| Crystal | Symmetry | System | Functional | Remark | Transverse orbital magnetoresistance Δρ/ρ at Bλ = 100 T nm (averaged over three axes) [%] | Transverse orbital magnetoresistance Δρ/ρ at Bλ = 1000 T nm (averaged over three axes) [%] | Orbital Δρ_∥/ρ_0 averaged over three axes at Bℓ = 100 T·nm [%] | Orbital Δρ_∥/ρ_0 averaged over three axes at Bℓ = 1000 T·nm [%] |
|---|---|---|---|---|---|---|---|---|
| tetragonal Pd₄S | P-42₁c | at the r2SCAN equilibrium geometry | LAK + Boltzmann transport with a constant mean free path | not checked against measurements | 1.4 | 38 | 0.61 | 13 |
| triclinic Hf₃Ni₇ | P-1 | relaxed using the r2SCAN functional, a the shortest axis and c the longest | r2SCAN + Boltzmann transport with a constant mean free path | not checked against measurements | 3.4 | 77 | 2.0 | 37 |
| B2 YIn | - | at the r2SCAN equilibrium geometry | PBEsol + Boltzmann transport with a constant mean free path | not checked against measurements | 0.73 | 49 | 0.14 | 4.7 |
| C15 LuRh₂ | - | at the r2SCAN equilibrium geometry | r2SCAN+SOC + Boltzmann transport with a constant mean free path | not checked against measurements | 2.3 | 59 | 0.70 | 13 |
| SrSn4 | Cmcm | r2SCAN structure, axes a < c < b | PBEsol + Boltzmann transport with a constant mean free path | not checked against measurements | 6.8 | 140 | 3.2 | 47 |
| full-Heusler ScNi₂In | - | at the r2SCAN equilibrium geometry | LAK + Boltzmann transport with a constant mean free path | not checked against measurements | 0.80 | 25 | 0.25 | 6.9 |
| tetragonal Ba₅Pb₃ | I4/mcm | at the r2SCAN equilibrium geometry | HSE06 + Boltzmann transport with a constant mean free path | not checked against measurements; the structure isn't fully relaxed; its Fermi surface is small, so slight doping could change this greatly | 2.1 | 110 | 0.14 | 1.9 |
| cubic Li₂Pd₃B | P4₃32 | at the r2SCAN equilibrium geometry | r2SCAN + Boltzmann transport with a constant mean free path | not checked against measurements | 3.3 | 100 | 1.5 | 21 |
| tetragonal LaCu₂Ge₂ | I4/mmm | at the r2SCAN equilibrium geometry | LAK + Boltzmann transport with a constant mean free path | not checked against measurements | 0.91 | 28 | 0.55 | 19 |
| ullmannite-type PdSbS | - | at the r2SCAN equilibrium geometry | HSE06 + Boltzmann transport with a constant mean free path | not checked against measurements | 1.5 | 77 | 0.43 | 13 |
| orthorhombic Y₃Cu₄Si₄ | Immm | relaxed using the r2SCAN functional, a the shortest axis and c the longest | HSE06 + Boltzmann transport with a constant mean free path | not checked against measurements | 1.3 | 35 | 0.48 | 10 |
| orthorhombic Rh₂Si | Pnma | after r2SCAN structural relaxation, unit cell with b < a < c | r2SCAN + Boltzmann transport with a constant mean free path | not checked against measurements | 3.0 | 69 | 1.3 | 23 |
| hexagonal Zr₅AlSn₃ | P6₃/mcm | at the r2SCAN equilibrium geometry | PBEsol + Boltzmann transport with a constant mean free path | not checked against measurements | 4.8 | 93 | 2.1 | 29 |
| B2 ScCd | Pm-3m | r2SCAN structure | HSE06 + Boltzmann transport with a constant mean free path | not checked against measurements | 0.83 | 20 | 0.14 | 2.2 |
| skutterudite LaRu₄P₁₂ | - | at the r2SCAN equilibrium geometry | r2SCAN + Boltzmann transport with a constant mean free path | not checked against measurements | 0.92 | 29 | 0.49 | 15 |
| NiRhP | P4/nmm | r2SCAN structure | LAK + Boltzmann transport with a constant mean free path | not checked against measurements | 1.0 | 39 | 0.94 | 23 |